DFT results

| Compound | System | Functional | Remark | Result |
|---|---|---|---|---|
| SiO2 on (001) silicon (model 2) | regular Si-Si bond with added Cl (charge -1; 1.1 Å into the Si from the interface; nearest its centre are Si at 0.6 Å, O at 1.0 Å and O at 1.7 Å) in a stack | PBEsol on HSE06 geometries | atoms' shifts narrowly missed their lab check; one small model of the interface; the passivant doesn't stay bonded at the defect | initial-state contribution to the defect-induced O 1s binding-energy shift of an atom 6.3 Å from the defect's center -0.47 eV |
| m-HfO2(001) on a-SiO2 | O vacancy (charge +2; 1.5 Å into the monoclinic HfO2 from the interface; nearest its centre are O at 1.9 Å, Hf at 2.3 Å and Hf at 2.3 Å) in a stack | PBEsol on HSE06 geometries | atoms' shifts narrowly missed their lab check; one small model of the interface | change in O 1s binding energy on introducing the defect (initial-state model, 2-atom average for the lower-valued of 2 kinds of site 3.0 Å from the defect centre) 0.51 eV; defect-induced O 1s BE shift without final-state effects (one atom 3.0 Å from the defect center, higher signed value of the 2 site types there) 0.55 eV; initial-state contribution to the defect-induced O 1s binding-energy shift of an atom 3.1 Å from the defect's center 0.40 eV; initial-state O 1s BE shift due to the defect for the atom with the lower of 2 distinct values 3.3 Å from its center 0.47 eV; defect-induced O 1s BE shift without final-state effects (one atom 3.3 Å from the defect center, higher signed value of the 2 site types there) 0.70 eV; initial-state contribution to the defect-induced Hf 4f binding-energy shift of an atom 3.5 Å from the defect's center 0.64 eV |
| monoclinic HfO2(010) sandwiched between TiN(001) electrodes with an excess of 3.7 O atoms/nm² | Si on Ti's site (0.4 Å outside the electrode's outer plane; nearest its centre are Si at 0.0 Å, O at 1.7 Å and N at 1.8 Å) in a stack | PBEsol on r2SCAN geometries | atoms' shifts narrowly missed their lab check; one small model of the interface | initial-state contribution to the defect-induced O 1s binding-energy shift of an atom 1.7 Å from the defect's center 0.44 eV; change in N 1s binding energy on introducing the defect (initial-state model, 2-atom average for the lower-valued of 2 kinds of site 1.8 Å from the defect centre) -0.29 eV; defect-induced N 1s BE shift without final-state effects (one atom 1.8 Å from the defect center, higher signed value of the 2 site types there) -0.10 eV; initial-state contribution to the defect-induced N 1s binding-energy shift of an atom 2.7 Å from the defect's center -0.45 eV; initial-state contribution to the defect-induced Ti 2p binding-energy shift of an atom 2.7 Å from the defect's center -0.17 eV; initial-state contribution to the defect-induced N 1s binding-energy shift of an atom 2.8 Å from the defect's center -0.39 eV |